DFT results

compound, case, method, remark, molecular adsorption energy (negative if bound) [eV]
pristine Ru(0001), "H2O adsorbed on a full inhibitor layer of hexamethyldisilazane (bound by SiMe3(NHSiMe3) → Si2C6H18N* + ½ H2; 1.9 per nm²), slab cell with a surface area of 1.57 nm²", optB88-vdW//r2SCAN+rVV10, r2SCAN+rVV10 missed its lab check on layers' densities and losses, -0.49